Ge$_{2}$PdPt (P2$_{1}$/m) by PET-OMat-S (machine-learned potential) => cell volume per atom 16.8 Å^3/atom
Al$_{2}$GaO$_{6}$Y (R32) by LDA => cell volume per atom 9.4 Å^3/atom
Hg$_{4}$SSe$_{3}$ (P3m1), ε$_{biax}$ = -2.4% in the (0001) plane by r2SCAN => cell volume per atom 28.1 Å^3/atom
PbSe$_{3}$Si (R3m) by rev-vdW-DF2 => cell volume per atom 25.3 Å^3/atom
BaSrTiSnO6 (Pmmm), +1.2% biaxial strain in the (100) plane by rigid-ion Morse (force field) => cell volume per atom 13.3 Å^3/atom
AsBaY (I4/mmm) by AM05 => cell volume per atom 27.4 Å^3/atom
GaInSe$_{2}$ (R3m), at a pressure of 6 GPa by SevenNet-0+D3(BJ) (machine-learned potential) => cell volume per atom 23.7 Å^3/atom
B$_{6}$Ca$_{2}$Fe$_{21}$ (Fm$\bar{3}$m) by PBE => cell volume per atom 10.9 Å^3/atom